We ran MS-PBEl on LaBiFe2O6 [R32] (remark: doubtful: the cell and its end members may not have kept one structure) and found that its mixing enthalpy with respect to R-3c LaFeO<sub>3</sub> and R-3c BiFeO<sub>3</sub> is -1.582 meV atom⁻¹.
When Ba substituting for Sr in Sr4SbAs [P4/mmm] (1 in 16) is calculated with WC (remark: doubtful: it includes the strain energy of another functional's geometry), the energy of substitution is 0.11 eV.
When F8 Sr1 Y2 [C2] is calculated with TM (remark: doubtful: it includes the strain energy of another functional's geometry), the formation enthalpy is -4.18 eV/atom.
We ran GGA-PBEsol on the (110) surface of Heusler HfNi2Al [Fm-3m] (4.3 Å film) and found that its nearest-neighbor distance averaged over all atoms is 2.457 angstrom, its vertical distance between the film's topmost and bottommost nuclei is 2.376 angstrom and its minimum distance between any two atoms is 2.456 angstrom.
When a (100) film of SrAg5In (about 7 Å thick, with Hg for the outermost Ag) is calculated with HSE, the vacuum work function is 3.93 eV.
We ran r²SCAN+rVV10 on a sheet of As1 Se2 [C2/m] (1 layer) and found that its harmonic mean of the directional hole effective masses is 0.257 m_0.
We ran r²SCAN on the (110) surface of Sc3Co2Pd [P4/mmm] (6.7 Å film) and found that its nearest-neighbor distance averaged over all atoms is 2.680 angstrom, its vertical distance between the film's topmost and bottommost nuclei is 4.574 angstrom and its minimum distance between any two atoms is 2.594 angstrom.
When a neutral Ge vacancy in SrAg4Ge2 [P2/m] (28-atom cell, from the pure elements) is calculated with GGA-PBEsol, the ΔE<sub>f</sub> is 1.22 eV.